1. Al6 Ga2 Mn1 (space group P-62c): LDA (remark: doubtful: it includes the strain energy of another functional's geometry) energy measured from that of the P-62m ordering with an unlike-pair fraction of 0% 59.86 meV per atom
2. S2 Sc6 Zn1 (space group P-62c): OFR2 (remark: doubtful: it includes the strain energy of another functional's geometry) energy measured from that of the P-62m ordering with an unlike-pair fraction of 0% -43.21 meV per atom